{"compound": "Mg3BN3", "space_group": "P4/mmm", "method": "DFT-LDA", "calculated min. direct gap [eV]": 0.499}
{"compound": "Zn4S3Te", "space_group": "R3m", "system": "-3% uniaxial strain along [0001]", "method": "vdW-DF3-opt2", "mean atomic volume [Å^3/atom]": 21.3}
{"compound": "kesterite-type Cu2ZnSnSe4", "method": "GGA-PBEsol", "lowest zone-center optical phonon frequency (negative if imaginary) [cm-1]": 58.90, "mean κ_lat (T = 300 K) [W m⁻¹ K⁻¹]": 7.507, "basal-plane (⊥ c) lattice thermal conductivity at T = 300 K [W m⁻¹ K⁻¹]": 7.490, "κ_L along the c axis at 300 K [W m⁻¹ K⁻¹]": 7.540, "average lattice thermal conductivity of the isotopically pure crystal at 300 K [W m⁻¹ K⁻¹]": 7.610, "expt.": "thermal conductivity 3.2 W/(m K)"}
{"compound": "Cu2ZnTiS2Se2", "space_group": "Fmm2", "method": "GGA-PBEsol", "bulk elastic modulus [GPa]": 80}
{"compound": "ordered Hf2.5Ti0.5Fe2Ni", "space_group": "I4/mmm", "method": "r2SCAN meta-GGA", "D(E) averaged from about 0.4 eV below to about 0.4 eV above E_F [states/eV per atom]": 0.661, "highest phonon frequency at q = 0 for the cell used in the calculation [cm-1]": 271.4, "mixing energy relative to Hf3Fe2Ni and Ti3Fe2Ni in the P4/mmm structure [meV per atom]": 11.79}
{"compound": "CrMoCo8", "space_group": "P4/m", "method": "r2SCAN meta-GGA", "remark": "doubtful", "formation energy [eV/atom]": 0.12}
{"compound": "HfPt2Zn", "space_group": "P4/mmm", "method": "PET-MAD-S 1.6 (machine-learned potential)", "remark": "without LO-TO splitting", "highest-frequency Γ mode without LO–TO splitting [cm-1]": 185}
{"compound": "Cd6S5Se", "space_group": "C222", "method": "DFT-LDA", "remark": "doubtful: it includes the strain energy of another functional's geometry", "formation energy [eV/atom]": -0.64}
{"compound": "AgHS", "space_group": "Aem2", "method": "HSE06+D3(BJ)", "remark": "doubtful: it relaxed to a cell whose proportions differ from the given one's by over 8%", "mean atomic volume [Å^3/atom]": 17.7}
{"compound": "TiPt2S2Se4", "space_group": "Cm", "method": "rVV10", "lowest zone-center optical phonon frequency (negative if imaginary) [cm-1]": 46.27}
{"compound": "AgCdAsO4", "space_group": "I-4", "method": "r2SCAN meta-GGA", "average electron effective mass [mₑ]": 0.37}
{"compound": "Cd4Zn2Se5Te", "space_group": "P3m1", "system": "at 2 GPa", "method": "HISS+SOC", "mean atomic volume [Å^3/atom]": 26.6}